Computed values

Q: What does r²SCAN give for half-Heusler CdLiSb (temperature: 300)?
A: The largest eigenvalue of κ_lat (r2SCAN, phonon BTE, T = 300 K) is 4.04 W m⁻¹ K⁻¹, the Tr(κL)/3 of the isotopically pure material at room temperature (BTE, r2SCAN functional) is 4.09 W m⁻¹ K⁻¹, the τ_4ph⁻¹/τ_tot⁻¹ for heat-carrying modes (r2SCAN-BTE, T = 300 K) is 17 % and the MFP below which phonons contribute 50% of κ_lat at room temperature (r²SCAN, BTE) is 65.6 nm.

Task: estimate the r²SCAN result for Li3PS4 (space group Pmn21) (temperature: 300).
Answer: largest eigenvalue of κ_lat (r2SCAN, phonon BTE, T = 300 K) 5.51 W m⁻¹ K⁻¹, Tr(κL)/3 of the isotopically pure material at room temperature (BTE, r2SCAN functional) 4.66 W m⁻¹ K⁻¹, τ_4ph⁻¹/τ_tot⁻¹ for heat-carrying modes (r2SCAN-BTE, T = 300 K) 15 % and MFP below which phonons contribute 50% of κ_lat at room temperature (r²SCAN, BTE) 51.1 nm

Task: estimate the r²SCAN+rVV10 result for pyrite-type CdSe2 (temperature: 300, grain: 50).
Answer: largest eigenvalue of κ_lat (r2SCAN, phonon BTE, T = 300 K) 1.70 W m⁻¹ K⁻¹, Tr(κL)/3 of the isotopically pure material at room temperature (BTE, r2SCAN functional) 1.71 W m⁻¹ K⁻¹, τ_4ph⁻¹/τ_tot⁻¹ for heat-carrying modes (r2SCAN-BTE, T = 300 K) 11 %, MFP below which phonons contribute 50% of κ_lat at room temperature (r²SCAN, BTE) 25.7 nm and lattice thermal conductivity relative to bulk for a grain size of 50 nm at room temperature (dispersion-corrected r2SCAN) 63 %

Q: What does r²SCAN give for cubic double perovskite TaScBa2O6 (temperature: 300, grain: 20)?
A: The largest eigenvalue of κ_lat (r2SCAN, phonon BTE, T = 300 K) is 7.53 W m⁻¹ K⁻¹, the Tr(κL)/3 of the isotopically pure material at room temperature (BTE, r2SCAN functional) is 7.56 W m⁻¹ K⁻¹, the τ_4ph⁻¹/τ_tot⁻¹ for heat-carrying modes (r2SCAN-BTE, T = 300 K) is 8 % and the MFP below which phonons contribute 50% of κ_lat at room temperature (r²SCAN, BTE) is 24.4 nm.